First-principles data

Task: estimate the LAK result for H_i in an a-HfO2 stack with TiN(001) electrodes on both sides (site 8.6 Å from the electrode's outer plane (interface 1, in a-HfO2), 8.6×10¹³ /cm²) (remark: one site in one model).
Answer: stable charge state for EF at the electrode Fermi level -1 e, Bader charge transfer from defect to electrode, in electrons gained by the electrode -0.46 and net atomic charge of H from Bader analysis -0.52 e

Task: estimate the r2SCAN meta-GGA result for an O atom (bonded to 2 In and 2 Zn; 3.24 Å from the defect) at an O vacancy (charge 0; the missing O was bonded to 2 In and 1 Zn; nearest metals In at 1.4 Å, In at 2.1 Å, Zn at 2.2 Å, In at 3.2 Å and Zn at 3.3 Å) in amorphous multicomponent oxide with In, Ga and Zn cations in a mole ratio of 5:1:3 (remark: such values missed their lab check; a learned potential made the glass).
Answer: C_Q(¹⁷O) 5.33 MHz and quadrupole asymmetry parameter η 0.13

Q: What does HSE06-D3(BJ)//r2SCAN+rVV10 give for the reaction BH2* → BH* + H* (decomposition of an adsorbed fragment; the group's H moves to a surface Si atom that is three or more bonds from its site, and its B atom bonds to a surface Si atom that is two bonds from its site) at neighbouring atoms of two dimers in one row (Si-BH2 and Si-H) on Si(001) 2×1 surface without co-adsorbates (2.36 nm² simulation cell) (remark: r2SCAN+rVV10 missed its lab check on barriers; a state with two lone dangling bonds may have a lower, spin-polarized form; the reference surface isn't in its lowest form; the surface rearranged as it relaxed)?
A: The barrier height is 1.45 eV and the energy barrier of the reverse step is 2.11 eV.

Task: estimate the PBE0-D3(BJ) result for the gas-phase reaction Sb(SiMe3)3 + NH3 → Sb(SiMe3)2(NH2) + SiHMe3 (remark: not checked against measurements; the barrier from the reactants' complex may be much higher).
Answer: Δ‡H (one step, 298 K, from separated reactants) 223.9 kJ mol⁻¹ and S(TS) − ΣS(separated reactants) at 298 K and 1 bar, one step -135 J/(mol K)

Task: estimate the RPBE//rev-vdW-DF2 result for CH2CHO(ads) → CHCHO(ads) + H(ads) on the W(110) surface (remark: not checked against measurements).
Answer: reaction energy relative to isolated adsorbed species, without coadsorbate interactions -0.51 eV

Q: What does RPBE + Boltzmann transport give for L12 TaRh3 (space group Pm-3m) (remark: the same calculation in r2SCAN missed its lab check)?
A: The carrier mean free path of the electrons at 295 K, as the ρλ product over the electron-phonon resistivity is 10.6 nm and the current-weighted mean electron scattering length λ_mfp at 295 K is 12.4 nm.

Task: estimate the PBEsol on HSE06 geometries result for an interstitial O atom (O_i) in w-AlN (charge -1, spin 1/2, about Cs symmetry, nucleus: Al with 4 N at 1.77 to 1.91 Å, 1.77 Å from the atom with the most spin) (remark: this charge is never the stable one; the isotropic part lacks core polarization).
Answer: ²⁷Al Fermi contact coupling A_iso -23.2 MHz and axial part b of the aluminum-27 hyperfine interaction (A∥ = A_iso + 2b) 1.94 MHz

Q: What does r2SCAN+rVV10 give for a free-standing (011) film of 8 cation layers cut from polar orthorhombic (Pca21) ZrO2 (polar axis c, in-plane lattice relaxed, with areas as cut, with 1 × (OH⁻ added on the positive face and H⁺ added on the negative face) per 38 Å² cell) (remark: not checked against measurements)?
A: The average Bader charge per cation in cation layer 1 from the P+ surface is 2.62 e, the average Bader charge per cation in cation layer 2 from the P+ surface is 2.66 e, the average Bader charge per cation in cation layer 3 from the P+ surface is 2.67 e, the average Bader charge per cation in cation layer 4 from the P+ surface is 2.67 e, the average Bader charge per cation in cation layer 5 from the P+ surface is 2.68 e and the average Bader charge per cation in cation layer 6 from the P+ surface is 2.67 e.

Task: estimate the r2SCAN+rVV10 result for BCl3 on the Si0.5Ge0.5(100) surface bearing OH on Si and H on Ge of every dimer in the alternate-side configuration (undissociated, 0.82 molecules/nm²) (remark: one random arrangement of the alloy).
Answer: Bader charge on the adsorbate (net, positive for electron loss) -0.04 e and E_vac(after adsorption) − E_vac(before adsorption) 0.65 eV

Task: estimate the HISS result for extra H atom at an interstitial site near the amorphous Al2O3/amorphous SiO2 interface (amorphous SiO2 layer, 1.5 Å away from interface 2, bonded to 1 oxygen when the charge is +1 and to 1 aluminum when it is -1, Fermi level at the top of the valence band of amorphous Al2O3, with respect to H2 molecules) (remark: one site in one model; not checked against measurements).
Answer: formation energy, charge state +1 -4.03 eV and formation energy, charge state 0 2.43 eV

Q: What does LAK on r2SCAN geometries give for a Zn atom (bonded to 4 O; 3.01 Å from the defect) at interstitial H (charge -1; as H on metal; nearest metals In at 1.8 Å, In at 2.0 Å, Zn at 3.0 Å, Zn at 3.0 Å and Zn at 3.2 Å) in amorphous In-Ga-Zn oxide (In:Ga:Zn = 1:1:4) (remark: such values missed their lab check; a learned potential made the glass; usually not the lowest form at this charge; includes a lasting rearrangement of the glass)?
A: The nuclear quadrupole coupling constant C_Q of ⁶⁷Zn is 21.7 MHz.

Q: What does harmonic transition-state theory on r2SCAN+rVV10//rev-vdW-DF2 give for the formation of Ti(CH3)Cl2* and an adsorbed chlorine atom from Ti(CH3)Cl3* on silicon-terminated C49-type TiSi2(021) (Miller indices for a < c < b) (remark: the same calculation in rev-vdW-DF2 missed its lab check on barriers; DFT didn't follow the whole path)?
A: The log₁₀ of the forward rate constant kf (s⁻¹) at 200 °C is 10.8, the log₁₀ of the forward rate constant kf (s⁻¹) at 300 °C is 11.0, the log₁₀ of the forward rate constant kf (s⁻¹) at 400 °C is 11.2 and the log₁₀ of the surface reaction probability per collision from the gas phase at 300 °C is -1.5.